{"compound": "aqueous reaction in which HCl breaks the Sn-O bond of the Sn(CH3)2(OH)-OSn(OH)2CH3 cluster (a model for a tin-oxo metal oxide resist)", "system": "pathway with the new ligand coordinating to the metal first, 3 additional explicit waters, preformed etchant complex at 1 mol/L", "method": "ωB97M-V/SMD//B3LYP-D4", "remark": "this method missed its lab check; the vibrations don't confirm a saddle; includes the metal's uptake of water; the metal may hold too few waters; forms with a further bridge, which can be much lower, were left out", "Gibbs energy of the first transition state relative to the separated reactants (Sn-Cl forms, 25 °C) [kJ/mol]": -31.2}
{"compound": "W–O bond cleavage in WO2(OH)-OWO2OH (a cluster model of WO3) by H2O2 in aqueous solution with the reagent's O–O bond left intact", "system": "pathway with the entering group first bound to the metal, at 1 M etchant with 3 more explicit waters", "method": "LC-ωPBE-D3(BJ)/SMD//B3LYP-D4", "remark": "this method missed its lab check; includes the metal's uptake of water; the metal may hold too few waters; forms with a further bridge, which can be much lower, were left out", "Gibbs energy of the first transition state relative to the separated reactants (W-O forms, 25 °C) [kJ/mol]": -21.1, "Gibbs energy of the first intermediate relative to the separated reactants (with the bond whole and a new group other than water on the metal, 25 °C) [kJ/mol]": -36.8, "Gibbs energy of the second transition state relative to the separated reactants (H transfer, 25 °C) [kJ/mol]": -10.4, "Gibbs energy of the second intermediate relative to the separated reactants (with the bond whole and a new group other than water on the metal, 25 °C) [kJ/mol]": -32.4, "Gibbs energy of the third transition state relative to the separated reactants (W-O breaks and H transfer, 25 °C) [kJ/mol]": -12.7}
{"compound": "the aqueous cleavage of the Si-O bond of Si(OSiH3)(OH)F-OSiH3 (a cluster model of SiO2) by HF2⁻ with NH4⁺", "system": "3 further explicit waters, etchant at 1 mol/L, its parts already together, associative path", "method": "LC-ωPBE-D3(BJ)/SMD//B3LYP-D4", "remark": "this method missed its lab check; in ωB97M-V/SMD it lies below a neighboring minimum, so is no barrier from that side", "Gibbs energy of the first transition state relative to the separated reactants (Si-F forms, 25 °C) [kJ/mol]": 31.6}
{"compound": "the aqueous cleavage of the Ge-Ge bond of GeH2(OH)-GeH3 (a cluster model of germanium) by F⁻ with NH4⁺", "system": "3 further explicit waters, etchant at 1 mol/L, its parts already together, associative path", "method": "ωB97M-V/C-PCM//B3LYP-D4", "remark": "this method missed its lab check; no saddle was found, so a constrained structure stands in for it", "Gibbs energy of the first transition state relative to the separated reactants (Ge-F forms, 25 °C) [kJ/mol]": 50.8}
{"compound": "the aqueous cleavage of the B-O bond of BF2-OSi(OH)3 (a cluster model of borosilicate glass) by H2PO4⁻", "system": "3 further explicit waters, etchant at 1 mol/L, associative path", "method": "ωB97M-V/C-PCM//B3LYP-D4", "remark": "this method missed its lab check; no saddle was found, so a constrained structure stands in for it", "Gibbs energy of the first transition state relative to the separated reactants (B-O forms, 25 °C) [kJ/mol]": 4.4, "Gibbs energy of the second transition state relative to the separated reactants (B-O breaks and 2 H transfers, 25 °C) [kJ/mol]": 6.9}
{"compound": "water attack on the Si-O bond of Si(CH2SiH3)(OH)2-OSiH3 that cleaves it with H3PO4 assistance, in aqueous solution (cluster model of a low-k dielectric or silane monolayer)", "system": "1 M etchant, 3 more waters treated explicitly, associative channel", "method": "r2SCAN-D4/SMD//B3LYP-D4", "remark": "this method missed its lab check; in ωB97M-V/SMD it lies below a neighboring minimum, so is no barrier from that side", "Gibbs energy of the first transition state relative to the separated reactants (Si-O forms and 3 H transfers, 25 °C) [kJ/mol]": 85.8, "Gibbs energy of the second transition state relative to the separated reactants (Si-O breaks and H transfer, 25 °C) [kJ/mol]": 79.4}
{"compound": "cleavage of the Si–As bond between SiF3 and AsH2 by HF2⁻ (aq), cluster model of arsenic-doped Si", "system": "1 M etchant, 3 more waters treated explicitly, associative channel", "method": "r2SCAN-D4/SMD//B3LYP-D4", "remark": "this method missed its lab check; no saddle was found, so a constrained structure stands in for it", "Gibbs energy of the first transition state relative to the separated reactants (Si-F forms, 25 °C) [kJ/mol]": 29.5}
{"compound": "aqueous cleavage of the Si-O bond of Si-OH at a bridgehead of the cage Si(OSiH2O)3SiH (a cluster model of SiO2) by acid hydrolysis with H3O⁺", "system": "1 M etchant, 3 more waters treated explicitly, associative channel", "method": "LC-ωPBE-D3(BJ)/SMD//B3LYP-D4", "remark": "this method missed its lab check; in ωB97M-V/SMD it lies below a neighboring minimum, so is no barrier from that side; probably too high, as the hydronium must stay beside the bond", "Gibbs energy of the first transition state relative to the separated reactants (Si-O forms and H transfer, 25 °C) [kJ/mol]": 79.3, "Gibbs energy of the second transition state relative to the separated reactants (Si-O breaks and H transfer, 25 °C) [kJ/mol]": 81.4}
{"compound": "the aqueous cleavage of the Si-Si bond of SiF3-SiH2PH2 (a cluster model of phosphorus-doped silicon) by F⁻", "system": "3 further explicit waters, etchant at 1 mol/L, associative path", "method": "DLPNO-CCSD(T)/CBS//B3LYP-D4 plus ωB97M-V/SMD solvation", "remark": "this method missed its lab check; no saddle was found, so a constrained structure stands in for it", "Gibbs energy of the first transition state relative to the separated reactants (Si-F forms, 25 °C) [kJ/mol]": 29.8}
{"compound": "Si–H bond-breaking reaction of silicon with HF in aqueous media (cluster model: SiH(SiH3)F–H)", "system": "1 M etchant, 3 more waters treated explicitly, associative channel", "method": "DLPNO-CCSD(T)/CBS//B3LYP-D4 plus ωB97M-V/SMD solvation", "remark": "this method missed its lab check; in ωB97M-V/SMD it lies below a neighboring minimum, so is no barrier from that side", "Gibbs energy of the first transition state relative to the separated reactants (Si-F forms and H transfer, 25 °C) [kJ/mol]": 37.4}
{"compound": "aqueous cleavage of the Si-Sb bond of SiF3-SbH2 (a cluster model of antimony-doped silicon) by F⁻", "system": "1 M etchant, 3 more waters treated explicitly, associative channel", "method": "r2SCAN-D4/SMD//B3LYP-D4", "remark": "this method missed its lab check; no saddle was found, so a constrained structure stands in for it", "Gibbs energy of the first transition state relative to the separated reactants (Si-F forms, 25 °C) [kJ/mol]": 32.1}
{"compound": "aq. H2O2 oxidation of GeH2(SiH3)-SiH3 (Ge-Si bond, SiGe cluster model)", "system": "2 more waters included explicitly, 1 mol dm⁻³ etchant, oxidation proceeds stepwise", "method": "ωB97M-V/C-PCM//B3LYP-D4", "remark": "this method missed its lab check; in ωB97M-V/SMD it lies below a neighboring minimum, so is no barrier from that side", "Gibbs energy of the first transition state relative to the separated reactants (Si-O forms and 2 H transfers, 25 °C) [kJ/mol]": 129.7}
{"compound": "the aqueous cleavage of the Si-Ge bond of SiH(GeH3)F-GeH3 (a cluster model of SiGe) by HF", "system": "3 further explicit waters, etchant at 1 mol/L, associative path", "method": "PBE0-D3(BJ)/SMD//B3LYP-D4", "remark": "this method missed its lab check; in ωB97M-V/SMD it lies below a neighboring minimum, so is no barrier from that side", "Gibbs energy of the first transition state relative to the separated reactants (Si-F forms and H transfer, 25 °C) [kJ/mol]": 31.2, "Gibbs energy of the third transition state relative to the separated reactants (H transfer, 25 °C) [kJ/mol]": 56.9}
{"compound": "wet-etch cleavage of the Si–P bond of SiF3–PH2 (Si:P cluster model) by HF2⁻(aq)", "system": "1 M etchant, 3 more waters treated explicitly, associative channel", "method": "LC-ωPBE-D3(BJ)/SMD//B3LYP-D4", "remark": "this method missed its lab check; no saddle was found, so a constrained structure stands in for it; in ωB97M-V/SMD it lies below a neighboring minimum, so is no barrier from that side", "Gibbs energy of the first transition state relative to the separated reactants (Si-F forms, 25 °C) [kJ/mol]": 32.1}
{"compound": "OH⁻-induced splitting of Si(OSiH3)F2-OSiH3 (SiO2 model cluster) at its Si–O bond under aqueous conditions", "system": "1 M etchant, 2 more waters treated explicitly, associative channel", "method": "ωB97M-V/SMD//B3LYP-D4", "remark": "this method missed its lab check", "Gibbs energy of the first transition state relative to the separated reactants (Si-O forms and H transfer, 25 °C) [kJ/mol]": 23.5, "Gibbs energy of the intermediate relative to the separated reactants (adduct, 25 °C) [kJ/mol]": -64.6, "Gibbs energy of the second transition state relative to the separated reactants (Si-O breaks, 25 °C) [kJ/mol]": -3.9, "Gibbs energy of the product complex relative to the separated reactants (25 °C) [kJ/mol]": -58.8}
{"compound": "hydrolysis of the Si–C bond of SiF3-CH3 (a low-k organosilicate cluster model) in aqueous solution", "system": "microsolvated with 1 extra H2O, in neat H2O, associative (via adduct)", "method": "DLPNO-CCSD(T)/CBS//B3LYP-D4 plus ωB97M-V/SMD solvation", "remark": "this method missed its lab check; a structure keeps a stray imaginary mode", "Gibbs energy of the first transition state relative to the separated reactants (Si-O forms, 25 °C) [kJ/mol]": 39.1}
{"compound": "the aqueous cleavage of the Si-O bond of Si(SiH3)3-OH (a cluster model of silicon) by acid hydrolysis with H3O⁺", "system": "3 further explicit waters, etchant at 1 mol/L, associative path", "method": "PBE0-D3(BJ)/SMD//B3LYP-D4", "remark": "this method missed its lab check; no saddle was found, so a constrained structure stands in for it; in ωB97M-V/SMD it lies below a neighboring minimum, so is no barrier from that side; probably too high, as the hydronium must stay beside the bond", "Gibbs energy of the first transition state relative to the separated reactants (Si-O forms, 25 °C) [kJ/mol]": 78.4}
{"compound": "aqueous-phase Si–H scission by HF2⁻ in the SiH(SiH3)F-H cluster model of Si", "system": "1 M etchant, 3 more waters treated explicitly, associative channel", "method": "PBE0-D3(BJ)/SMD//B3LYP-D4", "remark": "this method missed its lab check; no saddle was found, so a constrained structure stands in for it", "Gibbs energy of the first transition state relative to the separated reactants (Si-F forms, 25 °C) [kJ/mol]": 34.7}
{"compound": "Zr-O bond-breaking reaction in aqueous etching of Zr silicate by the F⁻ ion (cluster model Zr(OH)3-OSi(OH)3)", "system": "pathway with the entering group first bound to the metal, at 1 M etchant with 3 more explicit waters", "method": "r2SCAN-D4/SMD//B3LYP-D4", "remark": "this method missed its lab check; includes the metal's uptake of water; the metal may hold too few waters; forms with a further bridge, which can be much lower, were left out", "Gibbs energy of the first transition state relative to the separated reactants (Zr-F forms and Zr-O breaks, 25 °C) [kJ/mol]": -15.1}